DFT results

Crystal & Symmetry & Method & Result \\
\hline
orthorhombic Sc$_{2}$Se$_{2}$S & No. 71 & r²SCAN & Sc 3d orbital occupancy per atom 1.6; Se 4p orbital occupancy per atom 4.7; occupied Se 4p band center relative to the valence band maximum -2.40 eV; S 3p orbital occupancy per atom 4.9; occupied S 3p band center relative to the valence band maximum -2.85 eV \\
rhombohedral sodium bismuth scandium sulfide Na$_{4}$BiSc$_{3}$S$_{8}$ & No. 166 & r²SCAN & E_above_hull 17 meV per atom; atomization energy per atom 4.36 eV per atom; crystallographic density D$_{x}$ 3.40 g cm⁻³; formation enthalpy with spin-orbit coupling -1.693 eV per atom \\
PdPt4Ag & P4/mmm & r²SCAN & optical reflectivity R at 450 nm 67 %; optical reflectivity R at 550 nm 71 %; optical reflectivity R at 633 nm 75 %; optical reflectivity R at 650 nm 76 % \\
tetragonal intermetallic FeNi$_{2}$Ir & No. 123 & r²SCAN & Fe 3d orbital occupancy per atom 6.5; occupied Fe 3d band centre relative to E$_{F}$ -3.59 eV; Ni 3d orbital occupancy per atom 8.7; occupied Ni 3d band centre relative to E$_{F}$ -2.29 eV; Ir 5d orbital occupancy per atom 8.2; occupied Ir 5d band centre relative to E$_{F}$ -3.22 eV \\